DFT results

Task: estimate the r2SCAN meta-GGA result for Ag$_4$O$_{24}$Sr$_{15}$ in P2.
Answer: mass density 5.39 g/cm3 and cohesion energy 4.59 eV per atom

Task: estimate the r²SCAN+rVV10 result for ZnGa2Cl4 in P21/c.
Answer: magnetic moment per atom 0.0 μB/atom

Q: What does r²SCAN+U give for the (10-11) surface of Ni3Mn3(AsO4)4 in R32?
A: The specific surface energy is 0.9 J m-2.

Task: estimate the r2SCAN meta-GGA result for Ni4Mn3ScTi8O24 in R3 (remark: the magnetic order is undecided).
Answer: magnetic moment per atom 0.1 μB/atom

Task: estimate the r2SCAN meta-GGA result for a (010)-oriented surface of AlRu$_6$Si$_2$Ti$_3$ in Fddd.
Answer: work function 4.5 eV

Q: What does HSE06 hybrid DFT give for Ba$_4$Ge$_2$Te$_3$ in F-43m?
A: The calculated band gap is 0.2 eV.

Task: estimate the r2SCAN meta-GGA result for NSc$_2$ in R-3m.
Answer: shear modulus μ 56 GPa and Young's modulus E 143 GPa

Task: estimate the r2SCAN meta-GGA result for O$_{19}$V$_7$Y in P6$_3$mc.
Answer: magnetic moment per atom 0.0 μB/atom

Task: estimate the r2SCAN meta-GGA result for FeO$_{48}$Si$_{22}$V in P1.
Answer: ΔE$_f$ -2.9 eV per atom

Q: What does DD-r²SCANH with spin-orbit coupling give for Cu$_3$Po$_3$SeTa in R3m?
A: The calculated band gap is 1.2 eV.

Q: What does r2SCAN meta-GGA give for Al$_2$Ru$_3$Sc in Cmmm?
A: The shear modulus μ is 82 GPa and the Young's modulus E is 214 GPa.

Q: What does r²SCAN+rVV10 give for AgKTe in P6$_3$/mmc?
A: The V/N is 31 Å^3/atom.

Q: What does r2SCAN meta-GGA give for Ga$_2$GeNi$_3$Si$_3$ in Cmce?
A: The bulk modulus B is 145 GPa.

Q: What does r2SCAN meta-GGA give for a (114)-oriented surface of Al$_5$Co$_2$Zr in I4/mmm?
A: The specific surface energy is 1.9 J m-2.

Task: estimate the r2SCAN meta-GGA result for Zr12Au4C9Bi6 in C2/m.
Answer: ΔE$_f$ -0.7 eV per atom

Q: What does HSE06 hybrid DFT give for CuLiTe$_2$Zn in R3m?
A: The calculated lowest direct bandgap is 1.65 eV, the calculated electronic band gap E$_g$ with SOC included is 1.42 eV, the mass density is 5.22 g/cm3 and the ΔE vs. competing phases is 59 meV per atom.

Q: What does HSE06+D3 give for BiCuI$_2$O in R3m?
A: The calculated band gap is 1.4 eV.

Q: What does r²SCAN+rVV10 give for a neutral Se vacancy in Ca4LaAsSe4 in I4/m (Se-rich)?
A: The formation energy is 5.2 eV.

Q: What does r2SCAN meta-GGA give for PtTi9O20 in I-4?
A: The bulk modulus B is 191 GPa.

Q: What does r2SCAN meta-GGA give for a (001)-oriented surface of B$_{36}$Cd$_2$Hf$_6$Hg$_4$Sc$_{15}$ in C2/m?
A: The specific surface energy is 0.7 J m-2.

Task: estimate the r2SCAN meta-GGA result for CN$_4$Zr$_5$ in I4/m.
Answer: bulk modulus B 256 GPa

Task: estimate the G0W0 with spin-orbit coupling result for Hg$_2$InNaS$_4$ in I-42m.
Answer: calculated band gap 1.8 eV

Task: estimate the r2SCAN meta-GGA result for a (100)-oriented surface of CaB$_2$O$_4$ (calcium metaborate) in P2$_1$.
Answer: specific surface energy 0.8 J m-2

Task: estimate the r2SCAN meta-GGA result for Mg3Co8InB8 in P-1.
Answer: ΔE$_f$ -0.2 eV per atom